DFT results

## freestanding ZrO<sub>2</sub> membrane with (101) faces and 6 cation layers, derived from the tetragonal P42/nmc polymorph, Miller indices referred to the 3.6 × 3.6 × 5.2 Å cell, unpassivated, 1 Sn_Zr per 45 Å² surface cell, dopants in the outermost cation layer
r2SCAN on r2SCAN+rVV10 geometries results
remark: not checked against measurements
solution energy (taking up rutile SnO2 and giving off monoclinic ZrO2): 0.363 eV per Sn
change in E<sub>vac</sub>(dopant side) − E<sub>vac</sub>(far side) due to doping: -0.01 eV

## cubic hafnium(III) nitride [Fm-3m], Ca diffusion via vacancies, Hf-site substitutional–vacancy pair, vacancy also on the Hf site
r²SCAN results
remark: not checked against measurements
solute–vacancy binding enthalpy at 0 K (positive when the pair is bound): 0.02 eV